Relaxed structures from a DFT study of Al substituting for Ni at the (101) twin boundary in MnP-type NiSi

They can include metastable forms and reference structures, such as a clean host or a free molecule. Learned potentials proposed many of the starting structures, and made any amorphous part.

A periodic cell (112 Ni and 112 Si atoms), relaxed in r2SCAN with the first 40 atoms held:
224
Lattice="6.6893 7.5588 0 -6.6893 7.5588 0 0 0 26.6576" pbc="T T T"
Si -4.18 5.128 0.208
Si 2.509 5.129 0.208
Si -0.836 4.463 0.3
Ni -2.244 6.385 0.345
Ni 0.572 6.385 0.345
Ni 4.445 6.385 0.345
Si -0.836 12.023 0.3
Ni 0.572 13.943 0.345
Ni -2.636 4.137 1.7
Ni 0.964 4.137 1.699
Ni -2.636 11.696 1.7
Ni 0.964 11.696 1.699
Si 0.841 1.821 1.822
Ni -4.182 7.773 1.778
Ni 2.507 7.773 1.778
Si -2.514 9.378 1.822
Si 0.841 9.38 1.822
Si 4.175 9.378 1.822
Ni -0.835 7.816 1.908
Ni 5.854 7.816 1.908
Ni -0.835 4.036 24.75
Ni -0.835 11.595 24.75
Si -2.514 5.599 24.836
Si 0.841 5.6 24.835
Si 4.175 5.599 24.836
Si 0.841 13.159 24.835
Ni 2.507 3.994 24.88
Ni 2.507 11.553 24.88
Ni -5.725 7.917 24.958
Ni -2.636 7.916 24.958
Ni 0.964 7.916 24.958
Ni 4.053 7.916 24.958
Ni -2.244 2.605 26.313
Ni 0.572 2.605 26.313
Ni -2.244 10.165 26.313
Ni 0.572 10.164 26.313
Si -0.836 8.243 26.357
Si 5.853 8.243 26.357
Si -4.18 8.908 26.449
Si 2.509 8.908 26.449
Si -2.506 6.307 2.582
Si 0.831 6.305 2.583
Si 4.178 6.306 2.582
Si 0.829 13.864 2.582
Si -0.836 4.376 3.194
Si -0.842 11.933 3.189
Si 2.506 4.412 3.316
Si 2.507 11.971 3.307
Si -4.185 8.868 3.82
Si 2.504 8.872 3.824
Si -0.84 1.311 3.877
Si -0.843 8.87 3.88
Ni -2.506 2.877 4.016
Ni 0.828 2.876 4.019
Ni -2.512 10.433 4.021
Ni 0.825 10.436 4.015
Ni -4.184 6.616 4.125
Ni -0.839 6.582 4.139
Ni 2.503 6.62 4.133
Ni -0.844 14.141 4.133
Ni -5.85 8.23 5.442
Ni 0.835 8.232 5.447
Ni 4.171 8.233 5.446
Ni -0.836 4.391 5.504
Ni 2.502 4.393 5.546
Ni -2.524 8.232 5.451
Ni -0.847 11.939 5.494
Ni 2.506 11.937 5.528
Si -2.512 5.967 5.681
Si 0.831 5.977 5.699
Si 4.179 5.973 5.689
Si 0.827 13.516 5.664
Si -2.505 2.883 6.285
Si 0.832 2.88 6.283
Si -2.521 10.44 6.29
Si 0.821 10.436 6.28
Si -0.844 0.96 7.005
Si -4.191 8.526 7.021
Si -0.844 8.506 7.014
Si 2.504 8.515 7.014
Si -4.19 5.422 7.625
Si -0.875 12.962 7.644
Si -0.819 5.428 7.659
Si 2.494 5.44 7.66
Ni -5.876 7.003 7.748
Ni -0.825 3.171 7.848
Ni -2.522 7.011 7.786
Ni 0.831 7.015 7.814
Ni 4.179 7.01 7.807
Ni 2.498 10.716 7.847
Ni 2.49 3.174 7.868
Ni -0.853 10.712 7.85
Ni -2.509 4.816 9.161
Ni 0.881 4.833 9.248
Ni 4.106 4.827 9.221
Ni 0.824 12.332 9.155
Ni -0.816 0.968 9.266
Ni -0.863 8.526 9.273
Ni 2.513 8.527 9.265
Ni -4.221 8.551 9.279
Si -2.534 10.098 9.447
Si 0.823 10.062 9.439
Si 4.189 10.079 9.402
Si 0.82 2.574 9.498
Si -5.851 6.969 9.964
Si -2.601 7.033 10.053
Si 0.836 7.021 10.097
Si 4.238 7.019 10.09
Si -4.187 5.098 10.717
Si -0.856 12.658 10.719
Si -0.862 5.148 10.759
Si 2.484 5.118 11.124
Ni -2.513 3.581 11.367
Ni -2.495 11.172 11.419
Ni 0.828 11.175 11.432
Si -0.856 2.001 11.496
Ni 0.756 3.644 11.509
Ni -0.922 7.319 11.542
Ni 2.559 7.352 11.537
Si -4.202 9.634 11.53
Si -0.852 9.593 11.474
Si 2.514 9.61 11.466
Ni -4.343 7.293 11.594
Ni 6.038 7.266 11.6
Si 0.821 7.095 12.929
Ni -3.994 4.958 12.966
Ni -1.305 5.006 12.986
Si -2.597 6.93 13.028
Si 4.26 6.957 12.969
Ni -0.962 12.532 12.974
Si 0.863 13.991 13.158
Si 0.858 2.649 13.526
Si -2.522 3.023 13.549
Si 0.838 10.362 13.487
Ni -0.91 8.726 13.648
Ni 2.592 8.733 13.645
Si -2.482 10.616 13.572
Ni -0.965 1.19 13.675
Ni -4.031 8.756 13.687
Ni 0.95 4.977 13.804
Ni -0.768 3.416 15.042
Ni -0.745 10.975 15.041
Ni 2.435 10.97 15.04
Ni 2.481 3.38 15.095
Si -0.833 13.284 15.147
Si 2.564 5.631 15.24
Si -4.18 5.73 15.154
Si -0.817 5.701 15.189
Ni 0.89 7.25 15.163
Ni -5.854 7.335 15.195
Ni -2.492 7.308 15.219
Ni 4.146 7.261 15.175
Si -0.852 1.236 15.91
Si -4.163 8.792 15.947
Si -0.801 8.781 15.894
Si 2.51 8.803 15.903
Si 0.835 3.138 16.643
Si -2.509 3.162 16.553
Si -2.475 10.708 16.57
Si 0.845 10.693 16.633
Si -2.496 6.24 17.204
Si 0.854 6.205 17.228
Si 4.191 6.237 17.216
Si 0.84 13.791 17.189
Ni 2.542 4.645 17.411
Ni -0.847 4.659 17.381
Ni -0.831 12.229 17.368
Ni 2.522 12.235 17.364
Ni 0.823 0.934 17.483
Ni -2.472 8.513 17.481
Ni 0.846 8.477 17.466
Ni 4.181 8.509 17.46
Ni -2.506 3.176 18.846
Ni -4.176 6.89 18.791
Ni -0.823 6.883 18.809
Ni 2.517 6.888 18.811
Ni 5.856 6.885 18.801
Ni 0.836 3.172 18.881
Ni -2.495 10.727 18.857
Ni 0.842 10.741 18.873
Si -0.84 1.588 19.03
Si -0.821 9.144 19.032
Si -4.173 9.153 19.007
Si 2.514 9.153 19.009
Si -0.836 4.681 19.648
Si -0.832 12.244 19.64
Si 2.517 12.251 19.63
Si 2.519 4.68 19.661
Si -5.851 6.621 20.364
Si -2.501 6.62 20.366
Si 0.842 6.608 20.373
Si 4.19 6.613 20.375
Si 0.84 2.146 20.986
Si -2.501 9.709 20.977
Si 0.842 9.71 20.978
Si 4.186 9.714 20.97
Ni -4.175 8.126 21.119
Ni 2.515 8.129 21.122
Ni -2.516 4.417 21.207
Ni 0.841 4.411 21.217
Ni -0.827 8.126 21.164
Ni 5.855 8.127 21.164
Ni -2.5 11.97 21.215
Ni 0.85 11.977 21.204
Ni -0.839 2.785 22.522
Ni -0.832 10.342 22.521
Ni -4.177 10.38 22.528
Ni 2.511 10.378 22.525
Ni -5.855 6.637 22.631
Ni -2.503 6.636 22.635
Ni 0.833 6.635 22.637
Ni 4.19 6.636 22.64
Si -4.18 5.074 22.832
Si -0.838 5.074 22.775
Si 2.512 5.074 22.833
Si -0.829 12.632 22.775
Si -4.18 8.176 23.345
Si 2.51 8.176 23.346
Si -0.835 8.141 23.469
Si 5.854 8.142 23.469
Si 0.833 2.521 24.073
Si -2.503 10.08 24.074
Si 0.834 10.079 24.075
Si 4.184 10.08 24.075

A periodic cell (112 Ni and 112 Si atoms), relaxed in r2SCAN with the first 40 atoms held:
224
Lattice="6.6893 7.5588 0 -6.6893 7.5588 0 0 0 26.6576" pbc="T T T"
Si -4.18 5.128 0.208
Si 2.509 5.129 0.208
Si -0.836 4.463 0.3
Ni -2.244 6.385 0.345
Ni 0.572 6.385 0.345
Ni 4.445 6.385 0.345
Si -0.836 12.023 0.3
Ni 0.572 13.943 0.345
Ni -2.636 4.137 1.7
Ni 0.964 4.137 1.699
Ni -2.636 11.696 1.7
Ni 0.964 11.696 1.699
Si 0.841 1.821 1.822
Ni -4.182 7.773 1.778
Ni 2.507 7.773 1.778
Si -2.514 9.378 1.822
Si 0.841 9.38 1.822
Si 4.175 9.378 1.822
Ni -0.835 7.816 1.908
Ni 5.854 7.816 1.908
Ni -0.835 4.036 24.75
Ni -0.835 11.595 24.75
Si -2.514 5.599 24.836
Si 0.841 5.6 24.835
Si 4.175 5.599 24.836
Si 0.841 13.159 24.835
Ni 2.507 3.994 24.88
Ni 2.507 11.553 24.88
Ni -5.725 7.917 24.958
Ni -2.636 7.916 24.958
Ni 0.964 7.916 24.958
Ni 4.053 7.916 24.958
Ni -2.244 2.605 26.313
Ni 0.572 2.605 26.313
Ni -2.244 10.165 26.313
Ni 0.572 10.164 26.313
Si -0.836 8.243 26.357
Si 5.853 8.243 26.357
Si -4.18 8.908 26.449
Si 2.509 8.908 26.449
Si -2.508 6.307 2.583
Si 0.835 6.306 2.581
Si 4.186 6.306 2.582
Si 0.832 13.864 2.584
Si -0.836 4.375 3.184
Si -0.835 11.934 3.195
Si 2.513 4.41 3.311
Si 2.507 11.971 3.315
Si -4.178 8.87 3.825
Si 2.51 8.871 3.82
Si -0.835 1.312 3.88
Si -0.834 8.868 3.877
Ni -2.504 2.877 4.016
Ni 0.833 2.877 4.015
Ni -2.499 10.434 4.022
Ni 0.831 10.435 4.019
Ni -4.182 6.618 4.134
Ni -0.834 6.58 4.13
Ni 2.513 6.618 4.127
Ni -0.836 14.143 4.139
Ni -5.843 8.232 5.447
Ni 0.847 8.23 5.442
Ni 4.178 8.234 5.446
Ni -0.833 4.379 5.486
Ni 2.521 4.38 5.536
Ni -2.505 8.231 5.451
Ni -0.83 11.95 5.506
Ni 2.508 11.951 5.544
Si -2.502 5.967 5.68
Si 0.843 5.957 5.665
Si 4.186 5.974 5.69
Si 0.838 13.536 5.698
Si -2.508 2.883 6.286
Si 0.843 2.877 6.281
Si -2.492 10.438 6.29
Si 0.832 10.439 6.283
Si -0.834 0.951 7.01
Si -4.175 8.511 7.019
Si -0.827 8.518 7.016
Si 2.515 8.525 7.011
Si -0.831 5.414 7.612
Si -0.826 12.993 7.647
Si -4.204 5.434 7.672
Si 2.544 5.409 7.657
Ni 0.853 7.003 7.748
Ni -0.828 3.155 7.843
Ni -5.854 7.015 7.814
Ni -2.498 7.009 7.786
Ni 4.18 7.01 7.808
Ni 2.523 3.155 7.855
Ni -0.822 10.73 7.864
Ni 2.493 10.732 7.854
Ni -2.506 4.815 9.161
Ni 0.847 4.772 9.155
Ni 4.261 4.827 9.222
Ni 0.785 12.392 9.248
Ni -0.841 0.967 9.265
Ni -4.153 8.526 9.273
Ni -0.799 8.55 9.278
Ni 2.487 8.527 9.267
Si 0.847 2.502 9.439
Si -2.483 10.098 9.448
Si 4.172 10.078 9.402
Si 0.848 10.132 9.499
Si 0.829 6.968 9.964
Si -5.857 7.021 10.097
Si -2.418 7.03 10.054
Si 4.122 7.02 10.089
Si -0.83 5.098 10.716
Si 2.529 5.097 10.719
Si -4.156 5.146 10.758
Si -0.812 12.677 11.127
Ni -2.506 3.581 11.367
Ni 0.838 3.615 11.432
Ni -2.525 11.172 11.419
Si -0.848 2.05 11.464
Ni -4.099 7.317 11.542
Ni 5.799 7.353 11.538
Si -4.171 9.593 11.475
Si -0.82 9.633 11.531
Si 2.525 9.561 11.496
Ni 0.911 11.203 11.509
Ni -0.678 7.292 11.595
Ni 2.321 7.266 11.598
Si -5.842 7.096 12.929
Ni -3.714 5.005 12.987
Ni -1.023 4.96 12.965
Ni 2.634 4.971 12.973
Si -2.424 6.929 13.029
Si 4.098 6.954 12.968
Si 0.81 6.432 13.157
Si 0.834 2.802 13.487
Si -2.497 3.023 13.548
Si 0.813 10.207 13.525
Ni -0.921 1.175 13.645
Ni -4.106 8.725 13.649
Si -2.537 10.619 13.573
Ni 2.636 8.748 13.674
Ni -0.99 8.757 13.688
Ni 0.72 12.535 13.802
Ni -0.765 3.412 15.038
Ni 2.414 3.416 15.043
Ni 2.439 10.975 15.041
Si 2.501 5.726 15.146
Ni -0.81 10.939 15.094
Si -4.204 5.703 15.188
Si -0.841 5.729 15.154
Ni -5.912 7.249 15.163
Ni -2.527 7.308 15.22
Ni 0.832 7.335 15.194
Ni 4.214 7.26 15.175
Si -0.895 13.188 15.239
Si -0.84 1.246 15.902
Si -4.218 8.779 15.896
Si -0.854 8.793 15.946
Si 2.523 8.794 15.91
Si 0.823 3.134 16.633
Si -2.509 3.162 16.553
Si -2.543 10.707 16.569
Si 0.835 10.697 16.643
Si -2.521 6.241 17.204
Si 0.829 6.232 17.189
Si 4.17 6.236 17.215
Si 0.816 13.764 17.228
Ni -0.852 4.675 17.365
Ni 2.501 4.671 17.367
Ni -0.87 12.203 17.41
Ni 2.519 12.22 17.381
Ni -5.868 8.477 17.466
Ni -2.542 8.513 17.481
Ni 0.845 8.492 17.483
Ni 4.183 8.509 17.46
Ni -2.513 3.176 18.847
Ni -4.197 6.886 18.804
Ni -0.843 6.887 18.796
Ni 2.504 6.888 18.796
Ni 5.841 6.885 18.816
Ni 0.824 3.183 18.873
Ni -2.525 10.727 18.857
Ni 0.831 10.731 18.881
Si -0.846 1.587 19.022
Si -0.847 9.146 19.021
Si -4.201 9.152 19.018
Si 2.509 9.154 19.016
Si -0.846 4.687 19.635
Si 2.503 4.69 19.634
Si 2.507 12.246 19.644
Si -0.849 12.232 19.665
Si -2.512 6.621 20.366
Si 0.826 6.621 20.364
Si 4.175 6.613 20.374
Si 0.822 14.167 20.373
Si 0.829 2.151 20.978
Si -2.514 9.709 20.977
Si 0.831 9.705 20.986
Si 4.178 9.714 20.971
Ni -4.191 8.124 21.121
Ni 2.507 8.126 21.121
Ni -2.513 4.417 21.207
Ni 0.834 4.418 21.204
Ni -0.842 8.127 21.162
Ni 5.848 8.13 21.164
Ni -2.528 11.971 21.215
Ni 0.84 11.97 21.217
Ni -0.841 2.784 22.52
Ni -0.843 10.344 22.523
Ni -4.187 10.378 22.526
Ni 2.509 10.38 22.528
Ni -5.862 6.635 22.638
Ni -2.507 6.636 22.635
Ni 0.828 6.637 22.631
Ni 4.179 6.636 22.64
Si -4.182 5.074 22.832
Si -0.839 5.075 22.775
Si 2.501 5.073 22.832
Si -0.842 12.632 22.776
Si -4.183 8.176 23.346
Si 2.507 8.177 23.346
Si -0.839 8.141 23.467
Si 5.851 8.141 23.468
Si 0.83 2.52 24.075
Si -2.509 10.08 24.074
Si 0.831 10.08 24.073
Si 4.182 10.08 24.075

A slab (112 Ni and 112 Si atoms), relaxed in r2SCAN with the first 40 atoms held:
224
Lattice="6.6893 7.5588 0 -6.6893 7.5588 0 0 0 38.27" pbc="T T F"
Ni -0.835 4.032 16.086
Ni -0.835 11.591 16.086
Ni 2.51 3.987 16.232
Si -2.513 5.596 16.167
Si 0.843 5.596 16.166
Si 4.176 5.596 16.167
Ni 2.51 11.546 16.232
Si 0.843 13.155 16.166
Ni -5.717 7.916 16.297
Ni -2.641 7.917 16.297
Ni 0.972 7.916 16.297
Ni 4.048 7.916 16.297
Ni -2.233 2.606 17.647
Ni 0.563 2.605 17.648
Ni -2.233 10.165 17.647
Ni 0.563 10.163 17.648
Si -0.835 8.24 17.679
Si 5.854 8.24 17.679
Si -4.179 8.942 17.774
Si 2.51 8.942 17.774
Si -4.178 5.164 18.203
Si 2.511 5.164 18.203
Si -0.835 4.461 18.295
Ni -2.232 6.383 18.331
Ni 0.562 6.382 18.329
Ni 4.457 6.383 18.331
Si -0.835 12.02 18.295
Ni 0.562 13.941 18.329
Ni -2.638 4.144 19.686
Ni 0.971 4.143 19.681
Ni -2.638 11.704 19.686
Ni 0.971 11.702 19.681
Si 0.845 1.825 19.814
Ni -4.18 7.777 19.752
Ni 2.509 7.777 19.752
Si -2.514 9.383 19.81
Si 0.845 9.383 19.814
Si 4.175 9.383 19.81
Ni -0.833 7.823 19.89
Ni 5.856 7.823 19.89
Ni 4.182 9.576 6.063
Ni -0.74 3.473 6.473
Ni 2.531 3.501 6.493
Ni -5.716 7.229 6.53
Ni 0.707 7.229 6.529
Ni 4.183 7.234 6.502
Ni 2.413 11.028 6.476
Ni -0.858 11.059 6.491
Si -4.143 5.653 6.59
Si -0.874 5.659 6.591
Si 2.469 5.741 6.565
Ni -2.513 7.221 6.566
Si -0.79 13.299 6.566
Si -0.677 1.163 6.991
Si 2.358 8.72 7.005
Si -4.14 8.849 7.047
Si -0.879 8.847 7.042
Si 0.887 3.163 7.909
Si -2.507 3.298 7.872
Si -2.507 10.709 7.895
Si 0.784 10.72 7.909
Si 0.839 6.257 8.547
Si 4.184 6.303 8.526
Si 0.835 13.815 8.548
Si -2.507 6.236 8.581
Ni 4.188 8.577 8.72
Ni 0.853 0.971 8.77
Ni -0.809 4.692 8.773
Ni 2.535 4.729 8.762
Ni -2.504 8.516 8.782
Ni 0.81 8.53 8.77
Ni -0.859 12.286 8.763
Ni 2.483 12.25 8.774
Ni 2.509 6.93 10.137
Ni 5.856 6.927 10.144
Ni -2.508 3.205 10.164
Ni 0.854 3.208 10.189
Ni -4.187 6.909 10.152
Ni -0.829 6.907 10.158
Ni -2.508 10.766 10.187
Ni 0.818 10.766 10.189
Si -0.838 1.624 10.288
Si -4.173 9.173 10.307
Si -0.846 9.167 10.323
Si 2.511 9.188 10.272
Si -0.824 4.705 11.007
Si 2.518 4.725 10.993
Si -0.841 12.277 10.998
Si 2.502 12.269 11.003
Si -5.859 6.635 11.709
Si -2.505 6.633 11.709
Si 0.84 6.636 11.709
Si 4.184 6.647 11.701
Si 0.84 2.171 12.283
Si -2.505 9.733 12.29
Si 0.833 9.73 12.283
Si 4.185 9.731 12.272
Ni -4.177 8.15 12.447
Ni 2.51 8.161 12.436
Ni -2.51 4.424 12.547
Ni -0.836 8.149 12.49
Ni 5.856 8.158 12.478
Ni 0.854 4.429 12.557
Ni -2.512 11.994 12.553
Ni 0.836 11.987 12.557
Ni -0.836 2.786 13.845
Ni -0.837 10.347 13.851
Ni -4.18 10.384 13.856
Ni 2.51 10.382 13.85
Ni -5.858 6.644 13.977
Ni -2.504 6.642 13.977
Ni 0.832 6.644 13.977
Ni 4.185 6.645 13.973
Si -0.835 5.076 14.112
Si -0.837 12.639 14.117
Si -4.179 5.073 14.173
Si 2.511 5.076 14.178
Si -4.18 8.181 14.675
Si 2.51 8.181 14.669
Si -0.835 8.145 14.8
Si 5.854 8.145 14.793
Si 0.833 2.522 15.405
Si -2.506 10.08 15.405
Si 0.835 10.081 15.404
Si 4.183 10.08 15.404
Si -2.507 6.311 20.571
Si 0.832 6.308 20.57
Si 4.185 6.311 20.574
Si 0.836 13.866 20.568
Si -0.835 4.375 21.178
Si -0.832 11.931 21.178
Si 2.507 4.409 21.304
Si 2.509 11.967 21.304
Si -4.18 8.865 21.809
Si 2.51 8.862 21.811
Si -0.833 1.305 21.863
Si -0.837 8.868 21.865
Ni -2.502 2.868 22.008
Ni 0.829 2.873 22.003
Ni -2.504 10.431 22.01
Ni 0.834 10.43 22.005
Ni -4.183 6.613 22.124
Ni -0.837 6.579 22.129
Ni 2.504 6.613 22.125
Ni -0.828 14.134 22.127
Ni -5.847 8.219 23.438
Ni -2.511 8.222 23.439
Ni 0.833 8.222 23.44
Ni 4.188 8.213 23.432
Ni -0.834 4.379 23.492
Ni 2.5 4.384 23.534
Ni -0.823 11.935 23.49
Ni 2.51 11.933 23.534
Si 4.188 5.945 23.659
Si -2.509 5.957 23.673
Si 0.83 5.97 23.694
Si 0.842 13.524 23.696
Si -2.499 2.852 24.272
Si 0.828 2.864 24.271
Si -2.507 10.428 24.277
Si 0.838 10.422 24.278
Si -0.82 0.937 25.016
Si -4.189 8.515 24.997
Si -0.834 8.501 25.014
Si 2.506 8.503 24.982
Si -0.839 5.411 25.632
Si -0.819 12.965 25.636
Si -4.181 5.403 25.652
Si 2.489 5.421 25.656
Ni 4.188 6.994 25.737
Ni -0.84 3.152 25.845
Ni 2.497 3.164 25.834
Ni -5.843 6.986 25.837
Ni -2.519 7.002 25.766
Ni 0.819 6.992 25.835
Ni -0.834 10.712 25.843
Ni 2.529 10.704 25.847
Ni 4.176 4.744 27.17
Ni -2.497 4.756 27.199
Ni 0.81 4.793 27.236
Ni 2.514 8.478 27.224
Ni 0.854 12.345 27.23
Ni -0.794 0.92 27.296
Ni -4.201 8.487 27.257
Ni -0.837 8.481 27.293
Si 0.824 2.526 27.419
Si -2.507 10.068 27.439
Si 0.824 10.061 27.403
Si 4.239 10.066 27.464
Si 4.185 6.931 27.945
Si -2.527 6.939 27.992
Si -5.825 6.979 28.189
Si 0.804 7.001 28.181
Si -4.155 5.044 28.83
Si -0.854 5.057 28.832
Si 2.518 5.067 28.781
Si -0.863 12.591 28.775
Si 2.57 9.573 29.217
Si -4.178 9.552 29.286
Si -0.852 9.542 29.412
Si -0.818 1.939 29.53
Ni 0.821 3.503 29.51
Ni 0.844 11.061 29.463
Ni 2.681 7.295 29.569
Ni 5.66 7.253 29.611
Ni -2.531 11.088 29.594
Ni -2.478 3.564 29.661
Ni -3.93 7.245 29.73
Ni -1.117 7.243 29.712
Ni -0.377 5.149 31.035
Ni 2.146 5.217 30.964
Si -2.524 5.709 30.988
Si -5.859 6.969 31.034
Si 0.861 7.125 31.039
Ni 2.042 12.578 31.033
Ni -0.514 12.702 30.968
Si 4.146 8.58 31.142
Si 4.177 6.123 31.227
Si -2.682 8.945 31.17
Ni 1.926 9.187 31.23
Ni -4.95 9.02 31.276
Ni -0.487 8.901 31.526
Si 0.986 3.477 31.811
Si 0.514 10.883 31.782

A slab (1 Al, 111 Ni and 112 Si atoms), relaxed in r2SCAN with the first 40 atoms held:
224
Lattice="6.6893 7.5588 0 -6.6893 7.5588 0 0 0 38.27" pbc="T T F"
Ni -0.835 4.032 16.086
Ni -0.835 11.591 16.086
Ni 2.51 3.987 16.232
Si -2.513 5.596 16.167
Si 0.843 5.596 16.166
Si 4.176 5.596 16.167
Ni 2.51 11.546 16.232
Si 0.843 13.155 16.166
Ni -5.717 7.916 16.297
Ni -2.641 7.917 16.297
Ni 0.972 7.916 16.297
Ni 4.048 7.916 16.297
Ni -2.233 2.606 17.647
Ni 0.563 2.605 17.648
Ni -2.233 10.165 17.647
Ni 0.563 10.163 17.648
Si -0.835 8.24 17.679
Si 5.854 8.24 17.679
Si -4.179 8.942 17.774
Si 2.51 8.942 17.774
Si -4.178 5.164 18.203
Si 2.511 5.164 18.203
Si -0.835 4.461 18.295
Ni -2.232 6.383 18.331
Ni 0.562 6.382 18.329
Ni 4.457 6.383 18.331
Si -0.835 12.02 18.295
Ni 0.562 13.941 18.329
Ni -2.638 4.144 19.686
Ni 0.971 4.143 19.681
Ni -2.638 11.704 19.686
Ni 0.971 11.702 19.681
Si 0.845 1.825 19.814
Ni -4.18 7.777 19.752
Ni 2.509 7.777 19.752
Si -2.514 9.383 19.81
Si 0.845 9.383 19.814
Si 4.175 9.383 19.81
Ni -0.833 7.823 19.89
Ni 5.856 7.823 19.89
Al 4.185 4.784 5.428
Ni -0.859 3.39 6.474
Ni 2.451 3.559 6.474
Si -4.064 5.618 6.503
Si -0.953 5.627 6.508
Si 2.252 5.819 6.529
Ni 4.188 7.143 6.528
Ni 2.53 10.942 6.475
Ni -0.772 11.113 6.471
Si -0.568 13.372 6.528
Ni -5.595 7.293 6.578
Ni -2.517 7.278 6.558
Ni 0.59 7.297 6.577
Si -0.793 1.167 7.082
Si 2.47 8.721 7.087
Si -4.116 8.932 7.079
Si -0.902 8.926 7.08
Si -2.508 3.068 7.872
Si 0.795 3.139 7.889
Si 0.878 10.695 7.892
Si -2.505 10.765 7.856
Si 4.184 6.231 8.555
Si -2.507 6.286 8.557
Si 0.741 6.273 8.57
Si 0.933 13.832 8.573
Ni 2.459 4.756 8.721
Ni -0.782 12.311 8.722
Ni -4.129 4.679 8.755
Ni -0.885 4.68 8.755
Ni -5.809 8.535 8.793
Ni 0.788 8.534 8.796
Ni 4.186 8.468 8.76
Ni -2.505 8.574 8.787
Ni 2.483 6.906 10.137
Ni 5.879 6.904 10.142
Ni -2.507 3.172 10.168
Ni 0.816 3.201 10.176
Ni -4.144 6.931 10.171
Ni -0.871 6.928 10.177
Ni -2.508 10.802 10.159
Ni 0.855 10.758 10.178
Si -0.836 1.592 10.302
Si -4.172 9.201 10.317
Si -0.846 9.194 10.332
Si 2.509 9.156 10.288
Si -4.161 4.711 10.989
Si -0.851 4.705 10.993
Si 2.494 4.716 10.969
Si -0.817 12.269 10.974
Si -5.838 6.634 11.706
Si -2.506 6.62 11.739
Si 0.819 6.635 11.707
Si 4.184 6.644 11.685
Si 0.832 2.171 12.286
Si -2.505 9.749 12.282
Si 0.841 9.729 12.288
Si 4.184 9.717 12.279
Ni 2.505 8.143 12.441
Ni 0.839 4.426 12.546
Ni 5.861 8.142 12.483
Ni -4.172 8.166 12.451
Ni -0.842 8.162 12.493
Ni -2.512 11.998 12.531
Ni 0.851 11.985 12.547
Ni -2.512 4.415 12.567
Ni -0.839 2.784 13.848
Ni -0.834 10.349 13.849
Ni -4.182 10.386 13.854
Ni 2.511 10.379 13.855
Ni -5.855 6.643 13.975
Ni -2.504 6.643 13.992
Ni 0.83 6.643 13.974
Ni 4.186 6.639 13.964
Si -0.833 5.075 14.115
Si -0.835 12.636 14.107
Si -4.182 5.071 14.177
Si 2.509 5.075 14.168
Si -4.18 8.186 14.677
Si 2.511 8.177 14.67
Si -0.835 8.148 14.802
Si 5.854 8.142 14.794
Si 0.832 2.522 15.405
Si -2.507 10.083 15.405
Si 0.836 10.081 15.405
Si 4.184 10.078 15.405
Si -2.506 6.312 20.572
Si 0.837 6.308 20.568
Si 4.186 6.308 20.573
Si 0.83 13.867 20.57
Si -0.834 4.374 21.174
Si -0.832 11.931 21.184
Si 2.51 4.408 21.303
Si 2.507 11.97 21.303
Si -4.185 8.867 21.806
Si 2.516 8.861 21.809
Si -0.843 1.307 21.867
Si -0.828 8.866 21.865
Ni -2.506 2.872 22.013
Ni 0.827 2.873 22.002
Ni -2.501 10.428 22.004
Ni 0.839 10.429 22.006
Ni -4.19 6.616 22.122
Ni -0.831 6.577 22.122
Ni 2.512 6.611 22.125
Ni -0.835 14.136 22.134
Ni -5.862 8.222 23.436
Ni -2.511 8.219 23.422
Ni 0.86 8.217 23.439
Ni 4.177 8.219 23.449
Ni -0.832 4.374 23.483
Ni 2.51 4.38 23.534
Ni -0.825 11.939 23.499
Ni 2.502 11.939 23.534
Si -2.508 5.948 23.651
Si 0.836 5.961 23.684
Si 4.187 5.957 23.685
Si 0.837 13.531 23.706
Si -2.515 2.864 24.285
Si 0.824 2.863 24.27
Si -2.497 10.422 24.266
Si 0.849 10.418 24.274
Si -0.831 0.94 25.023
Si -4.191 8.503 24.976
Si -0.825 8.502 24.976
Si 2.51 8.499 25.034
Si -0.844 5.398 25.619
Si -0.814 12.972 25.646
Si -4.201 5.402 25.664
Si 2.513 5.422 25.653
Ni -2.515 6.994 25.728
Ni -0.843 3.143 25.85
Ni 2.509 3.158 25.82
Ni 0.827 6.994 25.81
Ni 4.191 6.997 25.789
Ni -0.816 10.713 25.831
Ni -5.851 6.992 25.856
Ni 2.499 10.708 25.869
Ni -2.511 4.722 27.192
Ni 0.822 4.781 27.173
Ni 4.221 4.787 27.179
Ni -4.168 8.468 27.227
Ni -0.829 8.5 27.234
Ni -0.825 0.937 27.3
Ni 2.489 8.492 27.306
Ni 0.812 12.347 27.267
Si 0.85 2.501 27.399
Si -2.507 10.093 27.381
Si 0.838 10.076 27.456
Si 4.17 10.051 27.485
Si -2.474 6.918 27.927
Si 4.209 6.966 28.037
Si 0.784 6.988 28.132
Si -5.81 6.996 28.212
Si 2.477 5.09 28.728
Si -0.832 5.026 28.77
Si -4.172 5.061 28.789
Si -0.827 12.627 28.931
Si -4.082 9.527 29.256
Si -0.96 9.59 29.288
Si -0.808 2.011 29.394
Ni 0.915 3.501 29.444
Si 2.489 9.509 29.478
Ni 0.793 11.071 29.534
Ni -2.576 11.23 29.525
Ni -2.523 3.567 29.6
Ni 2.592 7.221 29.58
Ni -3.87 7.26 29.624
Ni -1.04 7.261 29.605
Ni 5.763 7.252 29.678
Si 4.201 5.844 30.655
Ni -4.466 5.145 30.978
Ni -0.441 5.062 30.951
Ni 2.1 5.111 31.002
Si -5.695 7.109 31.046
Si 0.767 6.996 31.102
Ni -0.107 9.106 31.209
Si -2.44 6.017 31.268
Ni -4.501 9.127 31.326
Si 4.281 9.542 31.35
Si -2.324 8.427 31.384
Ni -0.272 1.404 31.472
Ni 2.277 8.66 31.588
Si 1.503 10.717 31.703
Si 0.814 3.331 31.774
